DFT results

At the HSE06 ΔSCF on r2SCAN+rVV10 geometries level, a surface Hf atom (bonded to 6 O, and to C of the adsorbate; 1.4 Å below the adsorbate-free surface's top heavy atom) beside intact adsorbed Ru(EtCp)2 on bare m-HfO2(-111) surface (coverage 0.76 per nm²) (remark: its lab check passed, but had no case like this; its calibration, in a metal, may not carry over; less sure for a transition metal in a compound) shows a Hf 4f7/2 BE (vs. E_vac of the adsorbate-free surface, one-point calibration to experiment) of 21.64 eV.
At the HSE06 ΔSCF on r2SCAN+rVV10 geometries level, a Hf atom (in C7H12HfNO2; bonded to 2 O, N and 5 C, and to O of the surface) of the adsorbed product of the step O-Hf(C5H5)(NMe2)2* + H2O2 → O-Hf(C5H5)(NMe2)(OOH)* + HNMe2 (earlier: HfCp(NMe2)3 binds at O-H and loses NMe2 as HNMe2) on α-cristobalite SiO2(101) with 4.9 Q³ silanols/nm² (coverage 0.61 per nm²) (remark: its lab check passed, but had no case like this; its calibration, in a metal, may not carry over; the product may have lower forms; less sure for a transition metal in a compound) shows a Hf 4f7/2 BE (vs. E_vac of the adsorbate-free surface, one-point calibration to experiment) of 21.38 eV.